Computed values

Mo (molybdenum) (Im3̄m, #229), brittle cleavage along a (110) sheet of S solutes occupying Mo lattice sites, sulfur sheet concentration 3.56/nm², equivalent to 1 in every 4 primitive planar cells, neutral supercell, split at an interlayer distance of 2.23 Å by PBEsol on rescaled r²SCAN geometries (remark: the same calculation in r2SCAN missed its lab check) → change in the relaxed work of separation per S atom (its segregation energy from the crystal to the new surface, negative if it embrittles) -2.39 eV, relative change in the relaxed work of separation (from the pure crystal's) -22.0 %